Formula & Space group & Case & Theory & Remark & Result \\
\hline
monoclinic hafnium(IV) oxide & P2$_1$/c & tin at the hafnium position paired with barium at the hafnium position, energetically preferred configuration in each charge state & hybrid DFT (HSE06) & the supercell may bias an open shell's anisotropy; not checked against measurements & thermodynamic transition level ε(-1/-2) relative to the valence band maximum at a hydrostatic volumetric strain of -1.5% 1.768 eV; thermodynamic transition level ε(-1/-2) relative to the valence band maximum at a hydrostatic volumetric strain of +1.5% 1.692 eV; ε(-1/-2) − E$_{VBM}$ at +2% biaxial (001) strain 1.625 eV; (-1/-2) charge transition level above the VBM at -1% strain under uniaxial stress along [100] 1.807 eV; (-1/-2) charge transition level above the VBM at +1% strain under uniaxial stress along [100] 1.648 eV \\
4H-carborundum & - & gallium at the silicon position paired with chlorine at the carbon position, energetically preferred configuration in each charge state & hybrid DFT (HSE06) & its two charges lie on unlike sites or axes; not checked against measurements & thermodynamic transition level ε(+2/+1) relative to the valence band maximum at a hydrostatic volumetric strain of -1.5% 2.202 eV; thermodynamic transition level ε(+2/+1) relative to the valence band maximum at a hydrostatic volumetric strain of +1.5% 2.148 eV; ε(+2/+1) − E$_{VBM}$ at -2% biaxial (001) strain 2.240 eV; ε(+2/+1) − E$_{VBM}$ at +2% biaxial (001) strain 1.915 eV; defect level E(+2/+1) − E$_v$ in the most stable orientation, uniaxially stressed along [100] to -1% strain 2.130 eV; defect level E(+2/+1) − E$_v$ in the most stable orientation, uniaxially stressed along [100] to +1% strain 2.115 eV \\